At the DFT-r2SCAN level, orthorhombic Ni4PbSc (space group Cmmm, orthorhombic) (on the lattice of ScNi4Ga) shows a softest optical mode frequency at q = 0 (negative if unstable) of -70.80 cm-1. According to DFT-r2SCAN, A15 IrMo3 (at 7.5 GPa) has a softest optical mode frequency at q = 0 (negative if unstable) of 90.55 cm-1. According to DFT-r2SCAN, tetragonal AlNaTe4Zn2 (space group I-42m, tetragonal) has a softest optical mode frequency at q = 0 (negative if unstable) of 43.09 cm-1, a ⟨ε_∞⟩ of 6.573 and a zero-frequency electronic refractive index (directional average) of 2.564. At the SevenNet-0 (machine-learned potential) level, Sc2PbTiO6 (space group R3) shows a softest optical mode frequency at q = 0 (negative if unstable) of 79.01 cm-1. According to DFT-PBEsol, rhombohedral Cd4S6SeZn3 (space group R3m, rhombohedral) (+1% biaxial strain in the (0001) plane, other dimensions held) has a softest optical mode frequency at q = 0 (negative if unstable) of 25.13 cm-1. According to MACE-MPA-0 (machine-learned potential), tetragonal FeNbNiSi2 (space group I-4m2, tetragonal) (on the lattice of ZrFeNiSi2) has a softest optical mode frequency at q = 0 (negative if unstable) of 65.79 cm-1. At the DFT-PBEsol level, MAX-phase niobium gallium carbide (-1.5% biaxial strain in the (0001) plane) shows a softest optical mode frequency at q = 0 (negative if unstable) of 82.54 cm-1. According to DFT-HSE06, SrZn3Si (space group I4mm) has a softest optical mode frequency at q = 0 (negative if unstable) of 102.0 cm-1.